Calculated properties

| compound | space group | method | result |
|---|---|---|---|
| ZnN4H8Cl2 | C2/m | r2SCAN+rVV10 | ⟨V_Bader⟩(Zn) 9.8 Å³; ⟨V_Bader⟩(N) 11.1 Å³; ⟨V_Bader⟩(H) 3.1 Å³; ⟨V_Bader⟩(Cl) 29.3 Å³ |
| LiCuThSe₃ | Cmcm | r2SCAN meta-GGA | ⟨V_Bader⟩(Li) 4.8 Å³; ⟨V_Bader⟩(Cu) 14.6 Å³; ⟨V_Bader⟩(Th) 21.4 Å³; ⟨V_Bader⟩(Se) 34.6 Å³ |
| C₂₀H₁₆N₄O₄ | P-1 | r2SCAN+rVV10 | ⟨V_Bader⟩(C) 9.5 Å³; ⟨V_Bader⟩(H) 4.9 Å³; ⟨V_Bader⟩(O) 17.4 Å³; ⟨V_Bader⟩(N) 13.1 Å³ |
| BiScTeO₆ | P-31c | r2SCAN meta-GGA | ⟨V_Bader⟩(Bi) 18.1 Å³; ⟨V_Bader⟩(Sc) 8.4 Å³; ⟨V_Bader⟩(Te) 8.5 Å³; ⟨V_Bader⟩(O) 14.4 Å³ |
| K₂LiMoCl₆ | R-3m | r2SCAN+U+rVV10 | ⟨V_Bader⟩(K) 22.6 Å³; ⟨V_Bader⟩(Li) 3.4 Å³; ⟨V_Bader⟩(Mo) 13.6 Å³; ⟨V_Bader⟩(Cl) 30.5 Å³ |
| CaNi₄Ga₂ | P4₂/mnm | r2SCAN meta-GGA | ⟨V_Bader⟩(Ca) 12.5 Å³; ⟨V_Bader⟩(Ni) 13.8 Å³; ⟨V_Bader⟩(Ga) 15.3 Å³ |
| Bi3AlMo2O12 | C2/c | r2SCAN meta-GGA | ⟨V_Bader⟩(Bi) 17.2 Å³; ⟨V_Bader⟩(Al) 3.7 Å³; ⟨V_Bader⟩(Mo) 9.9 Å³; ⟨V_Bader⟩(O) 14.1 Å³ |
| YAuOSe | P2₁ | r2SCAN meta-GGA | ⟨V_Bader⟩(Y) 13.7 Å³; ⟨V_Bader⟩(Au) 32.0 Å³; ⟨V_Bader⟩(O) 14.4 Å³; ⟨V_Bader⟩(Se) 29.1 Å³ |
| Nb₁₄MoPt | P4/mmm | r2SCAN meta-GGA | ⟨V_Bader⟩(Nb) 17.0 Å³; ⟨V_Bader⟩(Mo) 19.2 Å³; ⟨V_Bader⟩(Pt) 23.4 Å³ |
| Zn₈Al | I4/mmm | r2SCAN meta-GGA | ⟨V_Bader⟩(Zn) 15.2 Å³; ⟨V_Bader⟩(Al) 13.7 Å³ |
| CaAu₂Ge | Pnma | r2SCAN meta-GGA | ⟨V_Bader⟩(Ca) 13.2 Å³; ⟨V_Bader⟩(Au) 24.4 Å³; ⟨V_Bader⟩(Ge) 18.7 Å³ |
| AgMn₂GeTe₄ | I-42m | r2SCAN+rVV10 | ⟨V_Bader⟩(Ag) 25.3 Å³; ⟨V_Bader⟩(Mn) 17.3 Å³; ⟨V_Bader⟩(Ge) 22.8 Å³; ⟨V_Bader⟩(Te) 41.8 Å³ |
| Ba₄IrAg₂ | C2/m | r2SCAN meta-GGA | ⟨V_Bader⟩(Ba) 38.2 Å³; ⟨V_Bader⟩(Ir) 43.2 Å³; ⟨V_Bader⟩(Ag) 38.1 Å³ |
| Sr₂AuP₂ | C2/m | r2SCAN+rVV10 | ⟨V_Bader⟩(Sr) 19.0 Å³; ⟨V_Bader⟩(Au) 26.2 Å³; ⟨V_Bader⟩(P) 28.6 Å³ |
| GeNbTe | P4/nmm | r2SCAN+rVV10 | ⟨V_Bader⟩(Ge) 16.9 Å³; ⟨V_Bader⟩(Nb) 15.4 Å³; ⟨V_Bader⟩(Te) 33.4 Å³ |
| MgRh2Pt8 | C2/m | r2SCAN meta-GGA | ⟨V_Bader⟩(Mg) 4.8 Å³; ⟨V_Bader⟩(Rh) 13.6 Å³; ⟨V_Bader⟩(Pt) 16.6 Å³ |
| BaAgAuSn2 | I-4m2 | r2SCAN meta-GGA | ⟨V_Bader⟩(Ba) 27.9 Å³; ⟨V_Bader⟩(Ag) 23.5 Å³; ⟨V_Bader⟩(Au) 28.0 Å³; ⟨V_Bader⟩(Sn) 27.4 Å³ |
| CrSb2 | Pnnm | r2SCAN meta-GGA | ⟨V_Bader⟩(Cr) 13.2 Å³; ⟨V_Bader⟩(Sb) 28.5 Å³ |
| Ca₃In₂Ga₂ | C2/m | r2SCAN meta-GGA | ⟨V_Bader⟩(Ca) 16.1 Å³; ⟨V_Bader⟩(In) 42.4 Å³; ⟨V_Bader⟩(Ga) 28.4 Å³ |
| CsBa₂Co₂F₁₁ | I-4m2 | r2SCAN+U | ⟨V_Bader⟩(Cs) 36.4 Å³; ⟨V_Bader⟩(Ba) 22.8 Å³; ⟨V_Bader⟩(Co) 7.2 Å³; ⟨V_Bader⟩(F) 14.9 Å³ |
| C14 Ta₂Ni₃Si | - | r2SCAN meta-GGA | ⟨V_Bader⟩(Ta) 14.2 Å³; ⟨V_Bader⟩(Ni) 11.9 Å³; ⟨V_Bader⟩(Si) 12.8 Å³ |
| La₄NiZn₃ | P4/mmm | r2SCAN meta-GGA | ⟨V_Bader⟩(La) 24.8 Å³; ⟨V_Bader⟩(Ni) 23.9 Å³; ⟨V_Bader⟩(Zn) 26.5 Å³ |
| Sc4Mg3Pt | P4/mmm | r2SCAN meta-GGA | ⟨V_Bader⟩(Sc) 15.9 Å³; ⟨V_Bader⟩(Mg) 25.3 Å³; ⟨V_Bader⟩(Pt) 33.6 Å³ |
| Sr₂LaMoO₆ | P2₁/c | r2SCAN+U | ⟨V_Bader⟩(Sr) 16.9 Å³; ⟨V_Bader⟩(La) 18.1 Å³; ⟨V_Bader⟩(Mo) 9.4 Å³; ⟨V_Bader⟩(O) 14.6 Å³ |
| tetragonal ErSi₂ | - | r2SCAN meta-GGA | ⟨V_Bader⟩(Er) 15.8 Å³; ⟨V_Bader⟩(Si) 20.1 Å³ |
| FeGeS | P2₁/c | r2SCAN meta-GGA | ⟨V_Bader⟩(Fe) 10.4 Å³; ⟨V_Bader⟩(Ge) 14.7 Å³; ⟨V_Bader⟩(S) 16.8 Å³ |
| La2NiScO6 | P21/c | r2SCAN+U | ⟨V_Bader⟩(La) 17.7 Å³; ⟨V_Bader⟩(Ni) 7.5 Å³; ⟨V_Bader⟩(Sc) 7.9 Å³; ⟨V_Bader⟩(O) 12.2 Å³ |
| Na2RaAs4 | C2/c | r2SCAN+rVV10 | ⟨V_Bader⟩(Na) 10.0 Å³; ⟨V_Bader⟩(Ra) 33.8 Å³; ⟨V_Bader⟩(As) 33.7 Å³ |
| Ba₆RhP₂ | C2/m | r2SCAN+rVV10 | ⟨V_Bader⟩(Ba) 48.5 Å³; ⟨V_Bader⟩(Rh) 43.6 Å³; ⟨V_Bader⟩(P) 43.8 Å³ |
| La₅CoBi₂ | Pbam | r2SCAN+rVV10 | ⟨V_Bader⟩(La) 27.6 Å³; ⟨V_Bader⟩(Co) 28.3 Å³; ⟨V_Bader⟩(Bi) 43.2 Å³ |
| Ba₂Sr₃Al₉ | R-3m | r2SCAN meta-GGA | ⟨V_Bader⟩(Ba) 28.8 Å³; ⟨V_Bader⟩(Sr) 21.2 Å³; ⟨V_Bader⟩(Al) 27.6 Å³ |
| Ca2LaSe3 | Immm | r2SCAN+rVV10 | ⟨V_Bader⟩(Ca) 14.0 Å³; ⟨V_Bader⟩(La) 22.9 Å³; ⟨V_Bader⟩(Se) 36.1 Å³ |